Simulation summary

r2SCAN meta-GGA predicts that monoclinic ZrO2, space group P21/c, with Sc on 6.25% and Nb on 6.25% of cation sites (fully relaxed Zr28Sc2Nb2O64 supercell, one special quasi-random structure) has a mean static dielectric constant at fixed strain of 20.9, a lowest principal clamped static permittivity ε^S of 16.9, an intermediate principal value of the clamped static dielectric tensor of 22.1 and an ε_max^S (static, largest principal value) of 23.7.
r²SCAN+rVV10 gives Hf0.5Zr0.5O2 (polar orthorhombic Pca2₁) doped with La on 12.5% of the cation sublattice and charge-balanced by vacancies on 3.12% of O sites ((001)-oriented film at 0% biaxial strain, single Hf14Zr14La4O62 special quasirandom structure) (remark: not checked against measurements) a mean static dielectric constant at fixed strain of 26.8, a static relative permittivity ε_r along the film normal at constant strain of 30.9, an average ion-clamped dielectric constant ε_∞ of 4.80, an ε_a at fixed strain (static, long axis) of 23.7, a static dielectric tensor component ε_22 at constant strain of 25.8 and a κ along the polar axis c (static, fixed strain) of 30.9.
r²SCAN+rVV10 predicts that polar orthorhombic (Pca21) ZrO2 with Ca on 3.12% of the cation sites, compensating vacancies on 1.56% of the O sites and uncompensated vacancies on 1.56% of the O sites (stress-free, one quasi-random Zr31CaO62 cell) (remark: not checked against measurements) has a mean static dielectric constant at fixed strain of 25.5, an average ion-clamped dielectric constant ε_∞ of 5.18, an ε_a at fixed strain (static, long axis) of 21.4, a static dielectric tensor component ε_22 at constant strain of 26.4 and a κ along the polar axis c (static, fixed strain) of 28.7.
DFT (PBEsol) gives Ba-doped tetragonal (P42/nmc) ZrO2 with Ba on 6.25% of cation sites and compensating vacancies on 3.12% of O sites (-2% biaxial strain relative to the polar phase's (111) plane, lowest-energy orientation for this phase, one Zr30Ba2O62 SQS cell) (remark: the same calculation in r2SCAN+rVV10 missed its lab check; the tetragonal cell is distorted, and is tetragonal only on average) a mean static dielectric constant at fixed strain of 35.0, an out-of-plane static dielectric constant (constant strain, fourfold axis ~55° from the surface normal) of 35.8, a lowest principal clamped static permittivity ε^S of 24.5, an intermediate principal value of the clamped static dielectric tensor of 37.5 and an ε_max^S (static, largest principal value) of 43.0.
DFT (PBEsol) gives P21/c HfO2 with 6.25% of the cations replaced by Al, charge-balanced by O vacancies at 1.56% site concentration (+2% biaxial strain relative to the polar phase's (111) plane, lowest-energy orientation for this phase, one Hf30Al2O63 SQS cell) (remark: not checked against measurements) a mean static dielectric constant at fixed strain of 19.6, a static ε^S_33 in the film frame, long axis at ~55° and twofold axis at ~55° to the film normal, normal within the obtuse monoclinic angle of 19.3, an average ion-clamped dielectric constant ε_∞ of 5.00, a lowest principal clamped static permittivity ε^S of 16.1, an intermediate principal value of the clamped static dielectric tensor of 20.1 and an ε_max^S (static, largest principal value) of 22.5.
DFT-LDA predicts that Yb-doped tetragonal (P42/nmc) HfO2 with Yb on 18.8% of cation sites and compensating vacancies on 4.69% of O sites (fully relaxed Hf26Yb6O61 supercell, one special quasi-random structure) (remark: the same calculation in r2SCAN+rVV10 missed its lab check; the tetragonal cell is distorted, and is tetragonal only on average; nearer to cubic than to tetragonal) has a mean static dielectric constant at fixed strain of 26.9, a lowest principal clamped static permittivity ε^S of 24.5, an intermediate principal value of the clamped static dielectric tensor of 25.8 and an ε_max^S (static, largest principal value) of 30.3.
DFT (PBEsol) predicts that lanthanum-doped tetragonal Hf0.5Zr0.5O2 (P42/nmc), 6.25% of cation sites, with O vacancies on 1.56% (compensating) plus 3.12% (uncompensated) of O sites (fully relaxed Hf15Zr15La2O61 supercell, one special quasi-random structure) (remark: the same calculation in r2SCAN+rVV10 missed its lab check; the tetragonal cell is distorted, and is tetragonal only on average) has a mean static dielectric constant at fixed strain of 35.3, a lowest principal clamped static permittivity ε^S of 24.7, an intermediate principal value of the clamped static dielectric tensor of 36.8 and an ε_max^S (static, largest principal value) of 44.5.
r2SCAN meta-GGA gives monoclinic ZrO2, space group P21/c, with Ga on 6.25% and V on 6.25% of cation sites (fully relaxed Zr28Ga2V2O64 supercell, one special quasi-random structure) a mean static dielectric constant at fixed strain of 22.2, a lowest principal clamped static permittivity ε^S of 17.0, an intermediate principal value of the clamped static dielectric tensor of 24.0 and an ε_max^S (static, largest principal value) of 25.5.